DFT results

Task: estimate the ωB97X-D3(BJ) result for the transition state of the gas-phase protolysis MoO2F2 + (CH3)2NNH2 → MoO2(CH3N(CH3)NH)F + HF (on the singlet potential energy surface).
Answer: breaking Mo–F bond length 2.35 Å, Mayer bond index of the breaking Mo···F bond 0.30, breaking H–N bond length 1.28 Å, Mayer bond index of the breaking H···N bond 0.42, interatomic distance R(Mo-N) of the incipient bond 2.08 Å and Mayer's bond order for the nascent molybdenum-nitrogen bond 0.87

Q: What does ωB97X-D3(BJ) give for the reactant complex of the gas-phase protolysis MoOF4 + CH3CH(CH3)OH → MoO(CH3CH(CH3)O)F3 + HF (singlet)?
A: The length of the Mo–F bond that is cleaved in the reaction is 1.85 Å, the Mo-F Mayer bond order (bond broken by the reaction) is 0.88, the length of the H–O bond that is cleaved in the reaction is 0.97 Å, the H-O Mayer bond order (bond broken by the reaction) is 0.95, the molybdenum–oxygen distance for the bond that the reaction forms is 2.35 Å and the Mo-O Mayer bond order (bond formed by the reaction) is 0.25.

Task: estimate the ωB97X-D3(BJ) result for the first-order saddle point on the gas-phase protolysis pathway from Mo(CH3O)2F4 + CH3OH to Mo(CH3O)3F3 + HF (on the singlet potential energy surface).
Answer: breaking Mo–F bond length 2.42 Å, Mayer bond index of the breaking Mo···F bond 0.41, breaking H–O bond length 1.22 Å, Mayer bond index of the breaking H···O bond 0.41, interatomic distance R(Mo-O) of the incipient bond 2.07 Å and Mayer's bond order for the nascent molybdenum-oxygen bond 0.68